Sn2MoS2Se4 [P-3m1], at 4.5 GPa; rev-vdW-DF2; (V − V0)/V0 -8.934 %
Re3Co3Pt2 [P-6m2]; GGA-PBEsol; net magnetic moment μ 0.32 Bohr magnetons per atom
MgPbSSe [R3m]; SevenNet-l3i5 (machine-learned potential); C44 30.42 GPa; polycrystalline Poisson's ratio ν (Hill average) 0.288; speed of sound (longitudinal, polycrystalline) 3.867 km s⁻¹; transverse elastic wave velocity in the polycrystal 2.109 km s⁻¹; θD^el 242.6 K
Mn2Al2PbGe [P4mm]; GGA-PBE; average DOS within approximately ±0.2 eV of the Fermi level 0.598 states/eV per atom; spin polarization near EF -64.65 %; largest atomic spin magnetic moment 1.715 μB
Mn2SbCl [P3m1]; AM05 (remark: doubtful: the cell's symmetry or starting geometry may have kept it from a lower structure); average DOS within approximately ±0.2 eV of the Fermi level 0.517 states/eV per atom; mean magnitude of the group velocity on the Fermi surface 2.633 10⁵ m/s; spin polarization near EF -52.90 %; largest atomic spin magnetic moment 4.289 μB
PbVCSn [P3m1], on the lattice of PbSiCSn; r²SCAN; average DOS within approximately ±0.2 eV of the Fermi level 0.611 states/eV per atom; mean magnitude of the group velocity on the Fermi surface 3.507 10⁵ m/s; spin polarization near EF -1.73 %; largest atomic spin magnetic moment 1.969 μB
platinum nickel silicide (PtNi3Si4) [Pm]; PET-OMat-S (machine-learned potential); mean atomic volume 13.0 A^3/atom
copper zinc tin oxide (Cu2ZnSnO4) [P4mm], at 3 GPa; PBE+D3(BJ); mean atomic volume 12.6 A^3/atom
In3GaSe3S [P3m1], -0.8% biaxial strain in the (0001) plane; PBE+D3(BJ); electron effective mass 0.10 m_0
Ge2C3 [R3m], -2.25% biaxial strain in the (0001) plane, other dimensions held; LDA; average DOS within approximately ±0.2 eV of the Fermi level 0.120 states/eV per atom
Ta-Ru-Co compound TaRuCo2 [P4/mmm]; LAK; average DOS within approximately ±0.2 eV of the Fermi level 0.844 states/eV per atom; mean magnitude of the group velocity on the Fermi surface 3.373 10⁵ m/s
hafnium tin sulfide (HfSnS4) [P3m1]; LDA; calculated Eg^dir 1.553 eV
magnesium tin nitride (MgSnN2) [P3m1]; PET-OMat-S (machine-learned potential); E_form -0.30 eV atom⁻¹
ZnCdAsI [P3m1]; HSE; calculated band-gap energy 0.99 eV
hafnium zirconium niobium oxide (Hf2ZrNbO8) [P-4m2]; r²SCAN (remark: doubtful: the average over energy may be far from the value at the Fermi level itself, and can even change the other way); average DOS within approximately ±0.4 eV of the Fermi level 0.259 states/eV per atom
MoSeTe [P-3m1]; r²SCAN+rVV10; calculated band-gap energy 0.54 eV